Computed values

We ran HSEsol on C4H9N7 (space group P21/m) (under an applied pressure of 8 GPa) (remark: doubtful) and found that its reciprocal of the direction-averaged inverse hole effective mass is 3.844 m0.
We ran MS2 on Ge2SSe (space group Pmn21) ((010)-plane biaxial strain: -0.8%) and found that its reciprocal of the direction-averaged inverse hole effective mass is 0.325 m0.
When Sr3TaN3 (space group Cmcm) is calculated with vdW-DF2 (remark: doubtful), the reciprocal of the direction-averaged inverse hole effective mass is 1.296 m0.
When GaAl2N3 (space group Amm2) (at the lattice parameters of InAl2N3) is calculated with DFT (r2SCAN), the reciprocal of the direction-averaged inverse hole effective mass is 0.405 m0.